formula; space group; functional; V_MLIP (MLIP-relaxed geometry, not DFT-relaxed) [A^3/atom]; MLFF formation energy E_form of the MLFF-optimised structure without DFT re-optimisation [eV per atom]; energy relative to competing phases from a machine-learning potential, on a geometry optimized with the potential but not with DFT [meV per atom]
Mg3Ni; Pm-3m; a learned potential, on a structure that the potential relaxed and DFT didn't; 17.56; 0.021; 134
Ru2TlAs2; I4/mmm; a learned potential, on a structure that the potential relaxed and DFT didn't; 20.79; -0.069; 217